Simulation summary

Formula  Case  Method  Remark  PL peak position for radiative electron capture by the +3 charge state [eV]
beta-SiC  point defect H_C  r2SCAN with HSE06 band edges  an unsure finite-size correction; such peaks were too low in GaN  0.69